Computed values

According to r²SCAN+D3(BJ)-ATM, an indium-for-magnesium substitution in Mg₂Ga (P6₃/mmc) (1 out of 36) has a N(E) within ~0.4 eV of EF of 0.345 states/eV per atom.

At the LDA level, V₂NiSi₂ (C2/m) shows a N(E) within ~0.4 eV of EF of 0.672 states/eV per atom.

At the r²SCAN level, ordered InAs₀.₂₅Sb₀.₇₅ (P1̄) shows a N(E) within ~0.4 eV of EF of 0.527 states/eV per atom.

At the LDA level, NbVCrCo (I4/mmm) shows a N(E) within ~0.4 eV of EF of 1.175 states/eV per atom and a highest spin magnetic moment among all atomic sites of 0.000 μB.

At the HSE12 level, a tungsten-for-titanium substitution in TiAg₄ (C2/m) (1 out of 6) shows a N(E) within ~0.4 eV of EF of 0.460 states/eV per atom.

According to rVV10, TiSn₃S₇Te (P3m1) has a N(E) within ~0.4 eV of EF of 0.359 states/eV per atom.

According to HSE06, a zinc-for-chromium substitution (4-fold site) in CuCr₅Se₈ (I4̄m2) (1 out of 10) has a N(E) within ~0.4 eV of EF of 0.205 states/eV per atom, a spin polarization P close to the Fermi level of 57.61 %, a total spin magnetic moment of the cell of 26.06 μB and a highest spin magnetic moment among all atomic sites of 3.469 μB.

At the r²SCAN level, ordered YSe₀.₇₅S₀.₂₅ (Pm3̄m) shows a N(E) within ~0.4 eV of EF of 0.487 states/eV per atom.

At the HSE06 level, a neutral N-on-Cr antisite in NbCrN (P4/nmm) (24-atom cell) shows a N(E) within ~0.4 eV of EF of 0.306 states/eV per atom.

At the r²SCAN level, a neutral indium monovacancy (site 1 of 3) in Ca₂CoIn₈ (P4/mmm) (calculated in a cell of 33 atoms) shows a N(E) within ~0.4 eV of EF of 0.482 states/eV per atom.

According to SCAN, a neutral selenium monovacancy (site 2 of 2) in scandium monoselenide (ScSe) (P6₃/mmc) (calculated in a cell of 32 atoms) has a N(E) within ~0.4 eV of EF of 0.509 states/eV per atom.

At the HSE06 level, Cu substituting for Ni in Ni3Si (Pm-3m) (1 in 24) shows a N(E) within ~0.4 eV of EF of 0.264 states/eV per atom.

According to r²SCAN, rock-salt indium arsenide (Fm3̄m) has a N(E) within ~0.4 eV of EF of 0.494 states/eV per atom.

According to r²SCAN, a zirconium-for-rhodium substitution in RhSn₂ (I4/mcm) (1 out of 8) has a N(E) within ~0.4 eV of EF of 0.404 states/eV per atom.

According to HSE06, V₃CoNi₂Si₃ (P3m1) has a N(E) within ~0.4 eV of EF of 0.487 states/eV per atom.

At the LDA level, NiSnTe4 (P2/m) shows a N(E) within ~0.4 eV of EF of 0.527 states/eV per atom.

At the r²SCAN level, a neutral palladium monovacancy in Pd₄Cu₅ (Immm) (calculated in a cell of 27 atoms) shows a N(E) within ~0.4 eV of EF of 0.519 states/eV per atom.

At the PBEsol level, a rhenium-for-scandium substitution in rock-salt scandium nitride (6.25% Re substitution) shows a N(E) within ~0.4 eV of EF of 0.165 states/eV per atom, a spin polarization P close to the Fermi level of -0.43 %, a total spin magnetic moment of the cell of 1.967 μB and a highest spin magnetic moment among all atomic sites of 0.740 μB.

At the GAM level, a zinc-for-cobalt substitution (next to 11 Co and 1 Si) in Co₈Si (I4/mmm) (1 out of 24) shows a N(E) within ~0.4 eV of EF of 1.097 states/eV per atom, a spin polarization P close to the Fermi level of -71.71 %, a total spin magnetic moment of the cell of 37.88 μB and a highest spin magnetic moment among all atomic sites of 1.759 μB.

At the optPBE-vdW level, Ni substituting for Pd (site 1 of 2) in Pd2In (Pnma) (1 in 16) shows a N(E) within ~0.4 eV of EF of 0.421 states/eV per atom.

At the PBEsol level, a neutral copper monovacancy in Cu₂ZnGaTe₄ (I4̄2m) (calculated in a cell of 32 atoms) shows a N(E) within ~0.4 eV of EF of 0.492 states/eV per atom.

At the HSE06 level, a neutral native scandium interstitial in Sc₂ZrGaN (P4/mmm) (calculated in a cell of 40 atoms) shows a N(E) within ~0.4 eV of EF of 0.439 states/eV per atom.

According to LDA, Cd substituting for Ag (3-fold site) in Ag5Pb2O6 (P-31m) (1 in 10) has a N(E) within ~0.4 eV of EF of 0.156 states/eV per atom.

At the MVS level, Pd₇InSb₂ (I4/mmm) shows a N(E) within ~0.4 eV of EF of 0.336 states/eV per atom.

According to LDA, MnCuGa (P6₃/mmc) has a N(E) within ~0.4 eV of EF of 0.663 states/eV per atom, a spin polarization P close to the Fermi level of -32.06 % and a highest spin magnetic moment among all atomic sites of 2.590 μB.

According to vdW-DF-cx, Ca₂Ga₂Al₅ (P4/mmm) has a N(E) within ~0.4 eV of EF of 0.331 states/eV per atom.

According to r²SCAN, neutral antisite aluminum on the ruthenium sublattice in RuCoAl (F4̄3m) (calculated in a cell of 24 atoms) has a N(E) within ~0.4 eV of EF of 0.649 states/eV per atom, a spin polarization P close to the Fermi level of -36.99 %, a total spin magnetic moment of the cell of 18.81 μB and a highest spin magnetic moment among all atomic sites of 1.949 μB.

According to HSE03, a silver-for-iridium substitution in Ca₂RuIrSn₄ (Amm2) (1 out of 4) has a N(E) within ~0.4 eV of EF of 0.378 states/eV per atom.

At the r²SCAN level, a neutral tantalum monovacancy (3-fold site) in Ta₃Mo₃Al₂C₄ (P3̄m1) (calculated in a cell of 48 atoms) (remark: doubtful: the cells may differ in a second way, such as a distortion that only some of them made, so their differences needn't come from the stated change) shows a N(E) within ~0.4 eV of EF of 0.416 states/eV per atom.

At the PBEsol level, a sheet of NbPtS2Te2 shows a N(E) within ~0.4 eV of EF of 0.480 states/eV per atom.

According to r²SCAN+D3(BJ)-ATM, Cd4SnS5 (I4/mmm) has a N(E) within ~0.4 eV of EF of 0.088 states/eV per atom.

At the LDA level, φ-AgIn₂ (I4/mcm) (remark: doubtful) shows a N(E) within ~0.4 eV of EF of 0.365 states/eV per atom.